Calculated properties

1. gaseous Cr(CO)5(PH3), name: pentacarbonyl(phosphine)chromium: ωB97M-V//ωB97X-D3(BJ) (remark: not checked against measurements; far from the other functionals; the double hybrid and the other functionals disagree) adiabatic ionization energy 7.24 eV
2. amorphous In-Zn mixed oxide with a molar In-to-Zn ratio of 1:5, Zn atom (bonded to 4 O; 3.71 Å from the defect) at an O vacancy (charge +2; the missing O was bonded to 4 Zn; nearest metals Zn at 1.7 Å, Zn at 2.4 Å, Zn at 2.7 Å, Zn at 2.9 Å and In at 3.1 Å): LAK on r2SCAN geometries (remark: such values missed their lab check; a learned potential made the glass; includes a lasting rearrangement of the glass) quadrupole coupling C_Q of ⁶⁷Zn 19.7 MHz
3. otherwise H-covered Ge(110), band of the As-H stretch of AsH2 bonded to Ge (2 modes per cell) at the reacting site after the step AsH3(g) → AsH2* + H* (at two bonded surface atoms (bare Ge and bare Ge)), 1.4 nm² cell: GGA-PBEsol (remark: not checked against measurements; the product may have lower forms) infrared intensity (per cell, field normal to the surface) 1.5 km/mol
4. NH2/NH-terminated β-Si3N4(0001) (6.0 and 6.0 nm⁻², respectively), reaction N-GaEt2* + NH3 + NH3 → N-GaEt(NH2)* + C2H6 + NH3 (co-reactant's ligand exchange; following N-H* + GaEt3 → N-GaEt2* + C2H6; the grafted Ga is bonded to one N and one NH2 of the surface), A_cell = 1.50 nm²: HSE06-D3(BJ)//r2SCAN+rVV10 (remark: other bonds change too) theoretical gap of the thin slab with its surface states (after the step, with any gaseous product gone) 4.05 eV, highest occupied level of the slab (after the step, with any gaseous product gone, relative to vacuum) -4.86 eV, lowest unoccupied level of the slab (after the step, with any gaseous product gone, relative to vacuum) -0.81 eV